Q: What does r²SCAN shifted to the HSE06 gap give for LaEu₂TaO₆ in C2/m, monoclinic?
A: The RI (long-wavelength limit) is 2.18, the high-frequency relative permittivity is 4.76, the refractive index at 589 nm is 2.46, the long-wavelength Δn is 0.016, the Δn at 589 nm is 0.079 and the direct optical absorption onset E_onset at 1 μm⁻¹ is 2.07 eV.

Q: What does r²SCAN give for Cd4OF6 in P42/nmc?
A: The band gap pressure coefficient is 19.2 meV/GPa, the calculated V(dE_g/dV) is -2.04 eV, the calculated V(∂Eg^dir/∂V) is -2.29 eV and the bulk modulus is 106 GPa.

Task: estimate the r²SCAN result for Mg8AgAl2 in Immm.
Answer: ε1 at 633 nm -28 and imaginary permittivity ε″ at 633 nm 29

Q: What does r²SCAN+rVV10 shifted to the HSE06 gap give for CuMgCl₃ in P2₁/m, monoclinic?
A: The direct optical absorption onset E_onset at 1 μm⁻¹ is 4.15 eV, the calculated absorption edge offset above Eg is 0.34 eV, the direct optical absorption onset E_onset at 10 μm⁻¹ is 6.13 eV, the α at 589 nm (direct transitions only) is 0.00 per μm and the photovoltaic efficiency limit of a 0.5 μm film from direct optical transitions is 0.1 %.

Q: What does HSE give for PdSeICl in P-1?
A: The calculated minimum vertical gap between the valence and conduction bands is 1.55 eV, the calculated band gap in the presence of spin-orbit coupling is 1.36 eV and the calculated spin-orbit-corrected direct band-gap energy is 1.56 eV.

Q: What does r²SCAN+rVV10 give for FrYS2 in P63/mmc?
A: The electron DOS effective mass is 1.2 m_0, the conduction-band effective DOS at 300 K is 3.1e+19 cm^-3, the CB1–CB2 separation is 0.32 eV, the effective mass of holes is 1.1 m_0, the hole DOS effective mass is 1.5 m_0 and the Nv at 300 K is 4.6e+19 cm^-3.

Q: What does r²SCAN shifted to the HSE06 gap give for Ca₃Si₈P₁₄ in P2₁/c, monoclinic?
A: The calculated absorption edge offset above Eg is 0.63 eV, the direct optical absorption onset E_onset at 10 μm⁻¹ is 2.59 eV, the α at 589 nm (direct transitions only) is 0.68 per μm and the photovoltaic efficiency limit of a 0.5 μm film from direct optical transitions is 13.4 %.

Task: estimate the r²SCAN result for PdAu₃Al₂ in C2/m, monoclinic.
Answer: per-atom electron population of the occupied Pd(4d) states 9.4, occupied Pd 4d band center relative to the Fermi level -3.81 eV, per-atom electron population of the occupied Au(5d) states 9.7, occupied Au 5d band center relative to the Fermi level -5.02 eV, per-atom electron population of the occupied Al(3p) states 2.3 and occupied Al 3p band center relative to the Fermi level -4.52 eV